Computed values

ZnGa2O4 (zinc gallium oxide) (Imma, #74), aluminum substitutional on zinc (Al_Zn), 1 of 4 replaced; PET-MAD-S 1.6 (machine-learned potential); ΔE_sub -3.4 eV
YbHg (Pm-3m), Ti substituting for Yb, 1 in 16; PBEsol (remark: doubtful); ΔE_sub 1.7 eV
Mg2Cd3S5 (magnesium cadmium sulfide) (Imm2, #44), (100) facet, t_film = 8.1 Å; HISS+SOC; ionisation energy 7.2 eV
FrCuO2 (Cmcm), (100) surface, 5.5 Å film; r²SCAN+D4; ionisation energy 3.1 eV
NaPbIrH6 (sodium lead iridium hydride) (F-43m, #216), manganese substitutional on iridium (Mn_Ir), 1 of 4 replaced; PET-OMat-S (machine-learned potential); ΔE_sub 2.1 eV
GaZnNO (Pca21, #29), germanium substitutional on gallium (Ge_Ga), 1 of 8 replaced; HSE06 (remark: doubtful: it includes the strain energy of another functional's geometry); ΔE_sub 1.9 eV
Zr3TaSe8 (zirconium tantalum selenide) (C2/m, #12), isolated sheet, 1-layer-thick film; rVV10; work function Φ 5.2 eV
PtIrBaS2O4 (C2, #5); r²SCAN; mean bond length at the O site for 2-fold coordination 2.014 Å; mean bond length at the S site for 2-fold coordination 2.313 Å
CrPt (P4/mmm), (101) surface, 13.0 Å film; PBEsol (remark: not the ground state; doubtful: the cells may be in different spin or electronic states, so their differences needn't come from the stated change); surface energy σ 2.2 J m⁻²
TiSi2 (P3212), Ca substituting for Ti, 1 in 9; r²SCAN+rVV10; ΔE_sub 3.5 eV
Y3NbRu4 intermetallic (P4/mmm, #123), iridium substitutional on ruthenium (Ir_Ru) (8-fold site), 1 of 16 replaced; PET-OMat-S (machine-learned potential); ΔE_sub -1.2 eV
Ga2InAsSb2 (Cm, #8), (010) facet, t_film = 8.6 Å; HSEsol; theoretical electronic band gap 1.3 eV
Ta10Ga6C (tantalum gallium carbide) (P-31m, #162), lead substitutional on gallium (Pb_Ga), 1 of 12 replaced; r²SCAN+SOC (remark: doubtful: it includes the strain energy of another functional's geometry); ΔE_sub 2.2 eV
ScSbSe3, isolated sheet; LDA; electron affinity (EA) 4.9 eV
PdIrTe3 (palladium iridium telluride) (Cmc21, #36), (010) facet, t_film = 10.4 Å; BEEF-vdW; surface energy σ 0.6 J m⁻²
TiPt2Zn2 (C2/m), (110) surface, 9.8 Å film; PBEsol; surface energy σ 2.2 J m⁻²
Ta2Co2AlSb (tantalum cobalt aluminum antimonide) (I-42d, #122); SevenNet-l3i5 (machine-learned potential); frequency of the lowest Γ-point optical mode (negative values denote imaginary frequencies) 71.64 cm^-1
Sr2AuAl intermetallic (R3m, #160), neutral vacant strontium site (Va_Sr) (site 2 of 2), supercell size: 52 atoms, reference: pure elements; r²SCAN+SOC (remark: doubtful: it includes the strain energy of another functional's geometry); formation energy 2.0 eV
TiPd7Cu4 intermetallic (P-3m1, #164), (10-10) facet, t_film = 11.1 Å; MACE-MPA-0 (machine-learned potential) (remark: doubtful: the cell's symmetry or starting geometry may have kept it from a lower structure); surface energy σ 1.5 J m⁻²
TiVWFe9 intermetallic (R3m, #160); PBEsol+DMFT; largest lasting magnetic moment of any d shell in the paramagnetic regime 0.719 μB; maximum instantaneous local moment of a d shell 1.903 μB; quasiparticle mass renormalization 1.770
At (Cmce), sheet, 4 layers; HSE06+D3; theoretical minimum direct energy gap 1.657 eV
Cd3Zn2Te5 (Cm), (010) surface, 6.7 Å film; HSE06; mean NN distance 2.678 Å; separation of the film's two opposite outermost atomic planes 4.948 Å; closest atom–atom distance 2.592 Å
Ir3PtAl4 intermetallic (P4/mmm, #123), (110) facet, t_film = 8.2 Å; PBEsol; surface energy σ 2.2 J m⁻²
ScCu2Si (scandium copper silicide) (Cmcm, #63), neutral vacant silicon site (Va_Si), calculated in a cell of 32 atoms; HSE06; density of electronic states g(E) within roughly 0.4 eV on either side of the Fermi level 0.334 states/eV per atom
Cs2SrPb2Se4 (C2/m), (100) surface, 8.3 Å film; PBEsol; electron affinity (EA) 2.9 eV
SrMg6Au4 intermetallic (P-6m2, #187), neutral vacant magnesium site (Va_Mg) (12-fold site), calculated in a cell of 33 atoms; vdW-DF3-opt2; density of electronic states g(E) within roughly 0.4 eV on either side of the Fermi level 0.419 states/eV per atom
Ni4Au2Sn7, (001) film, about 8 Å thick (on the ordered crystal's own axes), with In for the outermost Sn; HSE06; theoretical electronic band gap 0.0 eV
ZrTi2In5 (I4/mmm), neutral Zr-on-In antisite (next to 6 In, 4 Ti and 2 Zr), 32-atom cell; r²SCAN; average outward movement of the atoms coordinating the defect site -0.015 Å; greatest distance moved by any host atom 0.057 Å
Ti2NbC2N (I4mm), (110) surface, 13.0 Å film; r²SCAN; mean NN distance 2.098 Å; separation of the film's two opposite outermost atomic planes 11.10 Å; closest atom–atom distance 2.002 Å
HgCd4S3Te2 (Cm, #8), neutral vacant tellurium site (Va_Te) (site 1 of 2), supercell size: 30 atoms, reference: pure elements; PBEsol+D3 (remark: doubtful: it includes the strain energy of another functional's geometry); formation energy 2.6 eV
Nb4VGa3 (I4/mcm), (101) surface, 8.9 Å film; r²SCAN+SOC; work function Φ 4.0 eV
Mg5SbZn3S9 (P1, #1), dopant pair: middle; r²SCAN+D3(BJ) (remark: doubtful: it includes the strain energy of another functional's geometry); pair interaction energy E_int (negative values indicate attraction) -0.213 eV